DFT results

ZrSiO4 [I4_1/amd], pair made of N substituting for O and P substituting for Si, charge state 0, Cs symmetry by HSE06 at r2SCAN's lattice → length of the defect's N-P bond 1.560 Å